According to r2SCAN+rVV10 with HSE06 band edges + a hydrogenic model with r2SCAN's band mass, tin replacing antimony in zinc blende gallium(III) antimonide (remark: an unsure finite-size correction; spin-orbit coupling matters here, and is left out; this method missed its lab check) has a (0/−) thermodynamic transition level above the valence band edge of 0.02 eV and a (0/−) thermodynamic transition level below the conduction band edge of 0.86 eV. At the B2GP-PLYP-D3(BJ)//ωB97X-D3(BJ) level, the gas-phase dissociation N(OH) → N + OH (remark: not checked against measurements) shows a dissociation energy at 0 K of 2.98 eV. According to RPBE//rev-vdW-DF2, the reaction Co(acac)* → Co(CH3C(O)CHC(CH2)O)* + H* on Al/Co-terminated CoAl(110) (acac: acetylacetonate) (remark: this method puts whole depositions too far uphill; the program warned about an electronic state) has a surface reaction energy ΔE, each adsorbate in its own cell of -0.51 eV. At the CCSD(T)//ωB97X-D3(BJ) level, the gas-phase dissociation BMe2(O2CH) → BMe(O2CH) + CH3 (remark: not checked against measurements) shows a dissociation energy at 0 K of 3.44 eV. According to r2SCAN+rVV10, the reaction N2H4(g) → N2H3* + H* (dissociative adsorption; N2H3 goes to the Ga atom and H to the N atom) at two bonded surface atoms (bare Ga and bare N) on clean GaN(11-20) slab (1.14 nm² cell) has a saddle-point distance R(N···Ga) of the bond formed in the reaction of 1.97 Å, a saddle-point distance R(H···N) of the bond formed in the reaction of 1.28 Å, a TS bond length of the scissile N-H bond of 1.39 Å and a saddle-point imaginary-mode frequency (lower bound) of 1363 cm-1. According to r²SCAN, an O atom (bonded to 2 In, 1 Ga and 1 Zn; 3.45 Å from the defect) at an O vacancy holding one H (charge +1; as H on metal; the missing O was bonded to 3 In; nearest metals In at 2.0 Å, In at 2.3 Å, In at 2.5 Å, Zn at 3.6 Å and In at 3.7 Å) in amorphous mixed oxide of indium, gallium and zinc in the atomic proportions 3:1:2 (remark: not checked against measurements; a learned potential made the glass; without the cell's charged background, about 0.2 eV higher per unit of positive charge; with the core hole its sign may differ) has an initial-state O 1s core-level shift (CLS) from the mean O binding energy in the defect-free film of 0.15 eV and a change in the atom's initial-state O 1s binding energy on introducing the defect of -0.36 eV. At the HSE06-D3(BJ) on r2SCAN+rVV10 geometries level, one Ne atom on free-standing monolayer h-BN with a ten-atom hole (two fused rings) whose 8 rim atoms each carry one H (the relaxed defect's two sides differ, and one is called the upper) (remark: r2SCAN+rVV10 missed its lab check on the few such cases measured) shows an adsorption energy (in its physisorption well on the upper side, negative if bound) of -0.026 eV. According to RPBE//rev-vdW-DF2, HCOO adsorbed on Ru(0001) precovered with 0.6 cymene per nm² (1.59 nm² cell, cymene: p-cymene) (remark: the same calculation in rev-vdW-DF2 missed its lab check on clean surfaces) has a formation energy E$_{f}$ with respect to gaseous H$_{2}$O, CH$_{4}$ and H$_{2}$ of 1.62 eV.